Simulation summary

* MgMnGe₂O₆ (C2/c, monoclinic): r2SCAN+U calculated direct gap Eg^dir 1.97 eV
* SrCa₃Au (Pm-3m, cubic): r²SCAN wavelength of the reflectance dip 440 nm, minimum reflectance of the dip 47 %
* Pr₅C₂Br₉ (P2₁/c, monoclinic): r2SCAN+rVV10 shifted to the HSE06 gap refractive index n for 589 nm light polarised at 11° to the c axis 2.42, refractive index at 589 nm in a direction 23° from the a axis 2.66, index of refraction along b at a wavelength of 589 nm 2.89
* Zr₄TiNi (P4/mcc, tetragonal): r²SCAN d ln M/d ln V 1.47, incompressibility K 99.8 GPa